When a neutral magnesium vacancy in S-phase MgCuAl₂ (32 atoms per supercell) is calculated with r2SCAN, the density of states within about 0.4 eV of the Fermi level is 0.274 states/eV per atom.

We ran LDA on a two-dimensional (2D) nanosheet of ordered Mg₀.₅Zn₀.₅Cl₂ (C2/m, #12) (2-layer slab) and found that its ionization potential is 8.1 eV.

When InGa₅AsP₂Sb₃ (Cm, #8) is calculated with PBE, the volume is 27 Å³/atom.

When a neutral silicon vacancy (site 4 of 4) in Ge₂Si (P3m1, #156) (36-atom host supercell, Si-rich regime) is calculated with PBE, the formation energy is 2.4 eV.

When a (001) slab of zirconium germanate (I4₁/a, #88) (5.3 Å thick) is calculated with WC, the theoretical smallest direct gap is 3.711 eV.

When Na4H3F (P4/mmm) is calculated with PBE, the theoretical band gap is 4.0 eV.

When MgBeO₂ (Cm, #8) is calculated with PBE, the hole mass (harmonic mean over directions) is 1.168 m_e, the shear modulus (Hill average) is 61.15 GPa, the Young's modulus (Hill average) is 161.0 GPa, the highest zone-centre vibration of the computed cell is 816.9 cm⁻¹, the energy of mixing from BeO and MgO in the P63mc structure is 148.0 meV/atom and the Poisson's ratio (Hill average) is 0.317.

When In₃P₂Sb (Imm2, #44) is calculated with CHGNet 0.3.0 (machine-learned potential), the volume is 29 Å³/atom.

When Zr₃WMo₂N₆ (P1, #1) is calculated with r2SCAN, the density of states within about 0.4 eV of the Fermi level is 0.250 states/eV per atom.

When a neutral zirconium vacancy in CuZr₂Sb₃ (P4̄m2, #115) (24-site supercell, all Δμ = 0 relative to the elemental phases) is calculated with PBEsol, the formation energy is 3.0 eV.

We ran PBE on a (110) slab of Heusler Co₂MnSi (Fm3̄m, #225) (5.9 Å thick) and found that its magnetic moment is 1.1 μB/atom.

We ran PET-MAD-S 1.6+D3(BJ) (machine-learned potential) on a (110) slab of SrCa₂F₆ (Immm, #71) (9.8 Å thick) and found that its surface energy is 0.6 J/m2.